Q: What does DFT (PBEsol) give for zinc metasilicate [Ibam] (uniaxially strained by +1.5% along [100])?
A: The theoretical bandgap energy is 3.45 eV.

Task: estimate the DFT (PBEsol) result for Re3Ir [I4/mmm] (-1% (001) biaxial strain).
Answer: theoretical bandgap energy 0.00 eV

As measured, HgSe (F-43m) has a band gap of 0.0 eV (zero-gap material).
Q: What does PBE0 give for zinc-blende mercury selenide?
A: The theoretical bandgap energy is 0.00 eV.

Task: estimate the HSE06@PBE result for ordered Ga0.5Al0.5N [P3m1].
Answer: theoretical bandgap energy 3.99 eV

Q: What does HSE06@PBE give for a two-dimensional crystal of In3Al2GaO6?
A: The theoretical bandgap energy is 1.48 eV.

Task: estimate the HSEsol result for ordered Zr0.25Ti0.75O2 [Cm].
Answer: theoretical bandgap energy 4.33 eV

When unstrained NbO2 (I41/a) is measured, the band gap is 0.88 eV.
Task: estimate the DFT (PBEsol) result for niobium dioxide [I41/amd] (uniaxially strained by -1% along [110]).
Answer: theoretical bandgap energy 0.00 eV

Task: estimate the PW91 result for NiCu3Al4 [Pmmm] (+2.4% uniaxial strain along [100]).
Answer: theoretical bandgap energy 0.00 eV

Task: estimate the rev-vdW-DF2 result for a two-dimensional crystal of PTeSbSe2 (at the lattice parameters of PTeAsSe2).
Answer: theoretical bandgap energy 0.34 eV

Q: What does RPBE give for TlYS2 [R-3m] (at the lattice parameters of TlBiS2)?
A: The theoretical bandgap energy is 1.69 eV.

Task: estimate the DFT (PBEsol) result for YInGa2Al2Sb6 [Cm].
Answer: theoretical bandgap energy 0.29 eV

Task: estimate the revTPSS result for Pb2CoZnO4 [P4/mmm].
Answer: theoretical bandgap energy 0.00 eV

Q: What does RPBE give for NiIn2 [P-3m1]?
A: The theoretical bandgap energy is 0.00 eV.

Task: estimate the r2SCAN meta-GGA result for TiWS3Se [P3m1].
Answer: theoretical bandgap energy 0.00 eV

Task: estimate the DFT (PBE) result for HfTi3C3N [R3m].
Answer: theoretical bandgap energy 0.00 eV

Task: estimate the HSE06@PBE result for ordered CsGeCl1.5Br1.5 [P-4m2].
Answer: theoretical bandgap energy 1.63 eV